| formula | system | theory | remark | result |
|---|---|---|---|---|
| B on Si's site near the interface of SiO2 on Si(001) (model 3) | a-SiO2 side, 1.5 Å from interface 2, site with 4 O nearest neighbors | HSE06 hybrid DFT | one site in one model | total spin magnetisation in charge state -1 0.00 Bohr magnetons; d_min of the B atom (bond to O, q = -1) 1.473 angstrom; IAO partial charge on B (charge state -1) 0.66 e |
| monoclinic HfO2 | Ca_Hf–Cu_i, charge 0, spin 1/2, about C1 symmetry, nucleus: O with 1 Cu at 1.94 Å and 3 Hf at 2.15 to 2.21 Å, 1.94 Å from the atom with the most spin | DD-PBE0 on HSE06 geometries | - | ¹⁷O A_iso -41.2 MHz; axial component of the ¹⁷O hyperfine tensor, (A∥ − A_iso)/2 -15.8 MHz; ¹⁷O quadrupole coupling constant -3.14 MHz; spin density integrated over the atom's Voronoi cell 0.087 electrons |